First-principles data

| Formula | Case | Theory | Remark | Result |
|---|---|---|---|---|
| β-phase ZrF4(100) with a single added ZrF4 unit | ligand transfer F* + AlCl(CH3)2 → CH3* + AlFCl(CH3), which hands CH3 to the added Zr atom (originally bonded to 6 F), 1.54 nm² cell | r2SCAN+rVV10 | not checked against measurements; a surface atom is also pulled from its site; the product has a lower form | reaction energy at infinite separation of both reactants and products 1.39 eV; energy of the desorbed gaseous product relative to its adsorbed state 2.86 eV |
| surface reaction AlI3* → AlI2* + I* over η2-CuAl(001) (Al/Cu termination, b < c < a setting) | - | rev-vdW-DF2 | this method puts whole depositions too far uphill | reaction energy relative to isolated adsorbed species, without coadsorbate interactions -0.08 eV |